Computed values

According to PBEsol+D3, MgSiO3 [R32] (-2.4% uniaxial strain along [1-100]) has an average electron effective mass of 0.37 m_e.

According to HSE, a 2D slab of AsSbSeTe2 has a calculated lowest direct bandgap of 1.187 eV.

According to PBE+U, SnMnFe3O7 [#173] has an enthalpy of formation of -1.6 eV/atom.

At the PET-MAD-S 1.6 (machine-learned potential) level, InGaN2 [#156] (+1% equibiaxial strain in (10-10)) (remark: without LO-TO splitting) shows a top zone-centre optical mode of 646 1/cm.

According to RPBE, titanium orthosilicate [#65] has an enthalpy of formation of -2.5 eV/atom.

At the GGA-PBE level, FeNiB [#46] (+1.2% equibiaxial strain in (001)) shows a magnetic moment of 0.8 μB/atom.

At the GGA-PBEsol level, In3AlSbAs3 [#156] (remark: without LO-TO splitting) shows a top zone-centre optical mode of 298 1/cm.

At the GGA-PBEsol level, Li6MgI8 [#225] shows a calculated density of 4.361 g/cc, an average nearest-neighbour interatomic distance of 2.932 Å, a unit cell dimension a of 11.81 Å and an I-site bond distance averaged over the first neighbor shell of 2.946 Å.

According to GGA-PBE, SnSi4C5 [I-4m2] (+1.8% shear strain between [100] and [001]) has an E_strained − E_unstrained of 2.200 meV per atom and a shear stress of 3.394 GPa.

According to LDA (VWN), PbZn5S6 [P3m1] has an average electron effective mass of 0.92 m_e.

According to DFT-LDA, Ru8N5 [P4/mmm] (on the lattice of Ta8N5) has a magnetic moment of 0.0 μB/atom.

At the DFT-LDA level, MgAg2 [#71] (uniaxial strain ∥ [001]: -2.25%, transverse dimensions constant) shows an average nearest-neighbour interatomic distance of 2.801 Å, a min. Mg–1NN distance of 2.801 Å and a maximum first-shell Mg–neighbour separation r_max of 3.040 Å.

At the GGA-PBE level, SnTeSeO8 [#156] shows a calculated E_gap of 1.0 eV.

At the GGA-PBEsol level, a 2D slab of vanadium(IV) sulfide shows a N(E) within ~0.2 eV of EF of 0.697 states/eV per atom, a spin polarization around the Fermi energy of -1.35 % and a maximum spin magnetic moment on a single atom of 0.230 μB.

According to GGA-PBEsol, WMo7N8 [P-6m2] (-3% uniaxial strain along [1-100], other dimensions held) has an E_strained − E_unstrained of 19.65 meV per atom and a uniaxial stress (+ tensile, − compressive) of -21.76 GPa.

According to DFT-LDA, Pb2HfNbO6 [#123] has a N(E) within ~0.2 eV of EF of 0.373 states/eV per atom.

At the GGA-PBE level, MgZn3O4 [#156] (+2.4% biaxial strain parallel to (0001), zero out-of-plane strain) (remark: without LO-TO splitting) shows a top zone-centre optical mode of 540 1/cm.

At the SCAN level, Nb2CP [#194] shows a N(E) within ~0.2 eV of EF of 0.308 states/eV per atom.

According to GGA-PBE, NbAl5 [#182] (ε_[0001] = -0.8%, uniaxial) has a volume of 16 Å³ per atom.

According to GW (G0W0 from LDA), YScAlN3 [#156] has a calculated E_gap of 1.1 eV.

At the r²SCAN level, LuNbO4 [P2/c] shows a unit cell dimension a of 5.058 Å, a unit-cell parameter b of 5.362 Å, a c lattice constant of 5.257 Å, a calculated density of 7.765 g/cc, an average nearest-neighbour interatomic distance of 1.962 Å and a conventional unit cell angle β of 95.36 °.

According to GGA-PBE, perovskite thallium manganese trifluoride (ε_[001] = +2.25%, uniaxial) (remark: doubtful) has an average electron effective mass of 0.50 m_e.

According to GGA-PBEsol, Co2PtAl [Pmmm] (-1.6% biaxial strain in the (100) plane) has a magnetic moment of 0.6 μB/atom.

According to GGA-PBEsol, a 2D slab of BaSb2Te4 has an average in-plane Young's modulus of the sheet of 60.50 N/m.

At the GGA-PBEsol level, CuAl5 [P-3m1] (-4.5% uniaxial strain along [0001], other dimensions held) shows a N(E) within ~0.4 eV of EF of 0.344 states/eV per atom, an E_strained − E_unstrained of 14.37 meV per atom and a uniaxial stress (+ tensile, − compressive) of -6.420 GPa.

At the optB88-vdW level, Mo4SeTe7 [Pm] (+1% uniaxial strain along [100]) shows a N(E) within ~0.4 eV of EF of 0.381 states/eV per atom.

At the GGA-PBE level, MgZnO2 [#166] shows a volume of 10 Å³ per atom.

At the GGA-PBE level, TaNbCN [#156] shows a N(E) within ~0.2 eV of EF of 0.400 states/eV per atom and an average vF of 4.525 10⁵ m/s.

According to MS2, Hf3ZrO8 [#115] (+1.2% equibiaxial strain in (001)) has an average electron effective mass of 0.93 m_e.

According to CHGNet 0.3.0 (machine-learned potential), Mn4GaAlB4 [C2/m] (+1% biaxial strain in the (010) plane) has an E_strained − E_unstrained of 1.344 meV per atom and a mean in-plane normal stress in the tension-positive convention of 2.192 GPa.

At the GGA-PBEsol level, TaNb2C3 [Immm] (-2.25% uniaxial strain along [001], other dimensions held) shows a N(E) within ~0.2 eV of EF of 0.324 states/eV per atom, an E_strained − E_unstrained of 11.50 meV per atom and a uniaxial stress (+ tensile, − compressive) of -14.99 GPa.

According to PBEsol+U, Cu2InAlO4 [#10] (-2.4% biaxial strain parallel to (001), zero out-of-plane strain) has a calculated E_gap of 1.2 eV.